Simulation summary

With DFT-LDA, we obtain for polar orthorhombic (Pca21) Hf0.5Zr0.5O2 with Sr on 3.12% of the cation sites and compensating vacancies on 1.56% of the O sites ((001) film at +1% biaxial strain, one quasi-random Zr16Hf15SrO63 cell, single domain, axis 1 the long one and 3 along the polarization as counted from fluorite) (remark: not checked against measurements) a piezoelectric constant e33 of -1.84 C/m², a piezoelectric constant e31 of -1.46 C/m², a piezoelectric constant e32 of -1.64 C/m², a piezoelectric constant e15 of -0.26 C/m² and a piezoelectric constant e24 of 0.60 C/m².
Calculations on cyclo[C(CH3)(SiCl)CHCHCHCH] adsorbed on Sc/Si-terminated ScSi(010) (axes c < a < b) with rev-vdW-DF2 (remark: some starts fell apart, so it may be short-lived) yield a C-Si bond length within the adsorbate of 1.97 Å, a Si-Cl bond length within the adsorbate of 2.29 Å and a C-H bond length within the adsorbate of 1.16 Å.
With HSE06 ΔSCF on r2SCAN+rVV10 geometries, we obtain for a surface O atom (bonded to Zn and Ga, and to Ga of the adsorbate; 0.6 Å below the adsorbate-free surface's top heavy atom) beside the adsorbed product of the step O-GaMe2* + H2O → O-GaMe(OH)* + CH4 (earlier: GaMe3 binds at O-H and loses Me as CH4) on amorphous InGaZnO4 with 6.9 OH per nm² (coverage 0.86 per nm²) (remark: its lab check passed, but had no case like this; one small patch, and a learned potential made the glass; the surface is metastable, as it has a lower form; the product may have lower forms) a core-level O 1s binding energy (from the vacuum level of the adsorbate-free surface, calibrated to one measured line) of 535.06 eV and a core-level O 1s binding-energy shift (relative to the substrate's own line) of 0.52 eV.
Calculations on a single W adatom on the Ru(0001) surface alloy with 25 at.% Mn in the outermost layer with transition-state theory on r2SCAN+rVV10 with PBEsol's prefactor (remark: not checked against measurements; the added element's arrangement is assumed) yield a rate per path of hopping in the easiest direction (25 °C) of 1.7e-12 s⁻¹, a rate per path of hopping in the easiest direction (100 °C) of 1.2e-07 s⁻¹, a rate per path of hopping in the easiest direction (250 °C) of 0.044 s⁻¹ and a rate per path of hopping in the easiest direction (400 °C) of 52 s⁻¹.
Calculations on the reaction HCl* → Cl* + H* on Si-terminated tetragonal MoSi2(112) precovered with 3.2 Cl per nm² (in-plane cell area 1.24 nm²) with harmonic transition-state theory on rev-vdW-DF2 (remark: this method missed its lab check on clean surfaces' barriers; any barrier to entering the layer is left out) yield a log10 of the reaction probability per collision from the gas (300 °C, if the layer doesn't block it) of -1.5.
Calculations on gaseous BeCl (name: beryllium monochloride) with binary-encounter-Bethe (BEB) theory on Hartree-Fock orbitals with an ωB97M-V threshold (remark: not checked against measurements) yield a peak total electron-impact ionization cross section of 5.35 Å² and an electron energy at the peak of the ionization cross section of 61 eV.
With DFT (r2SCAN), we obtain for a Zn atom (with a share of the trapped electrons; neighbours O at 1.97, 2.03 and 2.11 Å; nearest metal In at 2.73 Å; 2.41 Å from the defect) at interstitial H (charge -1; as a hydroxyl; nearest metals Zn at 2.4 Å, Zn at 2.5 Å, In at 2.5 Å, In at 2.6 Å and In at 2.7 Å) in In-Zn-O in the amorphous phase (In:Zn at. ratio 1:1) (remark: such values missed their lab check; a learned potential made the glass; it may ionize in a larger cell; metals trap two of the electrons, and in HSE06 such forms are almost never as stable as charge +1; includes a lasting rearrangement of the glass) a quadrupole coupling C_Q of ⁶⁷Zn of 10.3 MHz and a field-gradient asymmetry η of 0.54.
With r2SCAN+rVV10, we obtain for a (100) superlattice of rutile TiO2 and SnO2 (2 and 1 cation planes in turn, stress-free, space group Pnn2, the ideal rutile cell's axes) (remark: not checked against measurements; the rutile cell can't hold a distortion that may lower it; functionals disagree on how polar it is; undoped rutile TiO2 comes out much too soft) a mean polar displacement of Ti along a of 0.000 Å, a mean polar displacement of Ti along b of 0.000 Å and a mean polar displacement of Ti along c of 0.080 Å.
With rev-vdW-DF2, we obtain for an adlayer of CH3 on Al/Co-terminated CoAl(110) (0.91 nm² cell) a work function (6.6 per nm²) of 4.19 eV, a mean Bader charge per adsorbate (6.6 per nm²) of -0.46 e, a work function (7.7 per nm²) of 4.26 eV, a mean Bader charge per adsorbate (7.7 per nm²) of -0.42 e, a work function (8.8 per nm²) of 4.28 eV and a mean Bader charge per adsorbate (8.8 per nm²) of -0.42 e.
With harmonic transition-state theory on rev-vdW-DF2, we obtain for the reaction Ti(N(CH3)2)2Cl2* + AlI2* → Ti(N(CH3)2)2Cl* + AlClI2* on Al-terminated Al3Ti(110) (remark: this method missed its lab check on barriers; further bonds break past the saddle) a log10 of the forward rate constant in s⁻¹ (200 °C, per site at unit coverages) of 7.2, a log10 of the forward rate constant in s⁻¹ (300 °C, per site at unit coverages) of 8.2, a log10 of the forward rate constant in s⁻¹ (400 °C, per site at unit coverages) of 8.9 and a log10 of the backward rate constant in s⁻¹ (300 °C, per site at unit coverages) of 6.9.
With rev-vdW-DF2 on r2SCAN+rVV10 geometries, we obtain for the reaction Si-O + H2O → Si-OH + H-O of one molecule with one Si-O bond in amorphous Si2N2O (at one 1.63 Å bond picked for a low transition state, with the attacked Si bonded to 3 O and 1 N, and the leaving O to 2 Si at an angle of 122° to the bond) (remark: not checked against measurements; a learned potential made the glass) an energy of the molecule beside the bond before it reacts (relative to the free gas and the empty glass) of -0.60 eV.
With r2SCAN+rVV10, we obtain for HfCl4 adsorbed on a full inhibitor layer of 3-hexyne (bound by hexyne → C6H9* + ½ H2; 3.4 per nm²) on bare W(110) (1.48 nm² cell) a shortest distance from the molecule's Hf to an inhibitor's H of 2.90 Å, a height of the precursor's Hf above the undisturbed layer's top heavy atom of 2.7 Å and a net Bader charge of the adsorbed molecule of -0.01 e.
With r2SCAN ΔSCF on HSE06 geometries, we obtain for an O atom (bonded to 3 Al at 1.77 to 2.12 Å; 2.8 Å from the defect's centre; 2.7 Å into the amorphous Al2O3 from the interface) at an O vacancy (charge 0; 3.3 Å into the amorphous Al2O3 from the interface) in a stack of Al2O3 on cation-terminated In0.5Ga0.5As(001) (remark: atoms' shifts narrowly missed their lab check; one small model of the interface; the alloy is an ordered stand-in) a core-level O 1s binding-energy shift (relative to the mean line inside the amorphous Al2O3 without the defect) of -0.92 eV.
Calculations on the dissociation step *CHNH₂ → *NH₂ + *CH on the (111) facet of Al₃Sc terminated by both Al and Sc with optB88-vdW//rev-vdW-DF2 (remark: not checked against measurements) yield a reaction energy (each species adsorbed separately) of -0.52 eV.
With ωB97M-V//ωB97X-D3(BJ), we obtain for gas-phase fragmentation of the CFCl₂⁻ anion to Cl⁻ and neutral CFCl (remark: not checked against measurements) a dissociation energy at 0 K of 0.96 eV.
With r2SCAN on r2SCAN+rVV10 geometries, we obtain for a free-standing (110) film of 4 cation layers cut from rutile (P42/mnm) TiO2 (2×1 cell, with 4 HF taken up on each face per 38 Å² cell) (remark: not checked against measurements) a surface energy (mean of both faces, relative to the crystal and free HF at 0 K) of -0.99 J/m2 and an energy change from the bare film (per HF taken up, negative if favorable) of -0.946 eV.
Calculations on the reaction [C4H9S]* + Hf(NMe2)4 → NMe2* + [C4H9S]Hf(NMe2)3 (Hf(NMe2)4 = tetrakis(dimethylamido)hafnium) at a full inhibitor layer of butanethiol (bound by BuSH → C4H9S* + H*; 0.7 per nm²) on dried amorphous SiO2, with strained, exposed Si and 1.4 free OH per nm² (1.45 nm² cell) with optB88-vdW//r2SCAN+rVV10 (remark: not checked against measurements; one patch of a glass that a learned potential made; the slab has a lower form) yield a reaction energy (from the separated reactants to the adsorbed products) of -1.22 eV.
Calculations on 4H-SiC(0001), with one H on each top Si atom, after adsorbing 2.0 HF per nm² (surface area of 0.98 nm² per cell) with r2SCAN+rVV10 (remark: a rebuilt layer, which a real surface needn't reach; on the hexagonally stacked one of this polytype's two terraces; this method missed its lab check on level shifts) yield a shift of the vacuum level from the unmodified surface (against the potential deep in the slab) of 0.22 eV.
Calculations on monoclinic P21/c HfO₂ co-doped with La (6.25%) and Ta (6.25%) on the cation sublattice (no applied stress, one SQS realization with cell contents Hf₂₈La₂Ta₂O₆₄) with r2SCAN+rVV10 yield a mean static permittivity (at fixed strain) of 18.9, a lowest principal static permittivity (at fixed strain) of 15.3, a middle principal static permittivity (at fixed strain) of 19.9 and a highest principal static permittivity (at fixed strain) of 21.5.
With r2SCAN+rVV10, we obtain for isolated Zn atom on substrate-free 1T-TiS₂ single layer with a cross-layer S vacancy pair on nearest-neighbour top and bottom sites (adatom at its adsorption site, supercell with 46 sheet atoms) a work function (on the atom's side) of 5.37 eV.
Calculations on Sn₂Ru (I4/mcm, tetragonal) (r2SCAN lattice parameters and atomic positions) with r2SCAN + Boltzmann transport with a constant mean free path (remark: this method missed its lab check; a component's sign depends on the scattering that is assumed) yield an ordinary weak-field Hall coefficient at 295 K (negative if electron-like) (field along a) of 1.65 ×10⁻¹⁰ m³/C, an ordinary weak-field Hall coefficient at 295 K (negative if electron-like) (field along c) of 1.45 ×10⁻¹⁰ m³/C and an ordinary weak-field Hall coefficient at 295 K (negative if electron-like) (averaged over directions) of 1.58 ×10⁻¹⁰ m³/C.
Calculations on the gas-phase reaction Si(CH3)3(N(CH3)2) + cyclo[OSiH2OSiH2OSiH2] → Si(CH3)3(OSiH2OSiH2OSiH2N(CH3)2) (second reactant: a molecular model of a siloxane ring of three Si; surface modeled: silica) with ωB97X-D3(BJ) yield a reaction entropy at 298 K and 1 bar of -156.9 J/(mol K) and a zero-point contribution to the reaction enthalpy of 3.8 kJ/mol.
Calculations on the gas-phase reaction HfCpCl3 + cyclo[CH2SiH2CH2SiH2] → Hf(CH2SiH2CH2SiH2(cyclo[CHCHCHCHCH]))Cl3 (second reactant: a molecular model of a carbosilane ring of two Si; surface modeled: a low-k organosilicate) with ωB97M-V//ωB97X-D3(BJ) (remark: another of the model's groups binds in the highest saddle, which may lie too low) yield a Eckart tunneling factor at the highest transition state (100 °C) of 1, a Eckart tunneling factor at the highest transition state (200 °C) of 1, a Eckart tunneling factor at the highest transition state (300 °C) of 1 and a Eckart tunneling factor at the highest transition state (400 °C) of 1.
With ωB97M-V//ωB97X-D3(BJ), we obtain for the gas-phase RuF₅···BH₃ adduct formed prior to ligand exchange to RuHF₄ and BH₂F (quartet PES) (remark: not checked against measurements) an enthalpy at 298 K relative to the separated reactants of -83.9 kJ/mol.